formula  symmetry  functional  remark  highest Γ-point phonon frequency [1/cm]
ScAlN2  Pmmn, #59  DFT (PBE)  without LO-TO splitting  671